Computed values

neutral S atom interacting with a neutral W atom in vacuum, lowest state found, E(AB) − E(A) − E(B) by scalar-relativistic LDA (remark: not checked against measurements) -> potential energy of interaction with the atoms 0.25 Å apart 10899.4 eV, potential energy of interaction with the atoms 0.3 Å apart 6936.7 eV, potential energy of interaction with the atoms 0.35 Å apart 4635.9 eV, potential energy of interaction with the atoms 0.4 Å apart 3211.0 eV, potential energy of interaction with the atoms 0.45 Å apart 2265.3 eV, potential energy of interaction with the atoms 0.5 Å apart 1623.1 eV
neutral Mo atom interacting with a neutral Pb atom in vacuum, lowest state found, E(AB) − E(A) − E(B) by scalar-relativistic r2SCAN (remark: not checked against measurements; lacks spin-orbit coupling, which matters here) -> potential energy of interaction with the atoms 1.8 Å apart 10.40 eV, potential energy of interaction with the atoms 2 Å apart 3.344 eV, potential energy of interaction with the atoms 2.2 Å apart 0.362 eV, potential energy of interaction with the atoms 2.4 Å apart -0.753 eV, potential energy of interaction with the atoms 2.6 Å apart -1.242 eV